Simulation summary

Within DFT (r2SCAN), AlScGa6N8 (space group C2/m) is found to have a cell volume per atom of 9.5 A^3/atom. ordered InSe0.5S0.5 (space group #31) was studied in mBJ, where its calculated energy band gap equals 1.88 eV.